Crystal	Space group	System	Theory	Remark	Result
ordered InP₀.₈As₀.₂	R3m	biaxial ε_∥ = +3%, (0001) plane	PBE	-	energy relative to the unstrained structure 17.37 meV atom⁻¹; ⟨σ_∥⟩ (tension positive) 3.277 GPa
SnCdMgGeO₆	R3	biaxial ε_∥ = -3%, (0001) plane	PET-OMat-S (machine-learned potential)	-	energy relative to the unstrained structure 22.80 meV atom⁻¹; ⟨σ_∥⟩ (tension positive) -10.92 GPa
Sc₂Zn₂O₅	P6₃/mmc	biaxial ε_∥ = -1.5%, (112̄0) plane	MACE-MPA-0 (machine-learned potential)	-	energy relative to the unstrained structure 3.321 meV atom⁻¹; ⟨σ_∥⟩ (tension positive) -2.819 GPa
TiWHf₂O₈	Pm	biaxial ε_∥ = -2.4%, (001) plane	PET-OMat-S (machine-learned potential)	-	energy relative to the unstrained structure 12.82 meV atom⁻¹; ⟨σ_∥⟩ (tension positive) -6.964 GPa
Sn₂ZnCdO₆	R3	under uniaxial strain of -0.5% in the [112̄0] direction	PET-OMAD-S (machine-learned potential)	-	energy relative to the unstrained structure 0.157 meV atom⁻¹; uniaxial tensile stress (negative in compression) -0.825 GPa
β-dimagnesium silicate	-	under uniaxial strain of +0.5% in the [001] direction	rigid-ion Morse (force field)	-	energy relative to the unstrained structure 0.135 meV atom⁻¹; uniaxial tensile stress (negative in compression) 0.863 GPa
Ga₅In₂N₇	I4̄m2	biaxial ε_∥ = +1.6%, (001) plane	SevenNet-0+D3(BJ) (machine-learned potential)	-	energy relative to the unstrained structure 3.589 meV atom⁻¹; ⟨σ_∥⟩ (tension positive) 2.814 GPa
Ti₂ZrPb₃O₉	P4mm	biaxial ε_∥ = -1%, (001) plane	PBEsol	-	energy relative to the unstrained structure 1.281 meV atom⁻¹; ⟨σ_∥⟩ (tension positive) -1.519 GPa
HfMoWTiO8	Pmmm	-1% biaxial strain in the (100) plane	PET-OMat-S (machine-learned potential)	doubtful: it relaxed to a cell whose proportions differ from the given one's by over 8%	energy relative to the unstrained structure 2.270 meV atom⁻¹; ⟨σ_∥⟩ (tension positive) -3.058 GPa
In₅N₂P₂As	I4̄m2	biaxial ε_∥ = -1%, (001) plane	PET-OMAD-S (machine-learned potential)	-	energy relative to the unstrained structure 1.383 meV atom⁻¹; ⟨σ_∥⟩ (tension positive) -1.046 GPa
ZrSiC₂	P3m1	biaxial ε_∥ = -2%, (0001) plane	PBEsol	-	energy relative to the unstrained structure 11.16 meV atom⁻¹; ⟨σ_∥⟩ (tension positive) -6.851 GPa
silicon dioxide	P6₂22	ε_biax = +2.4% in the (101̄0) plane, all other strains zero	rigid-ion Morse (force field)	-	energy relative to the unstrained structure 15.07 meV atom⁻¹; ⟨σ_∥⟩ (tension positive) 6.952 GPa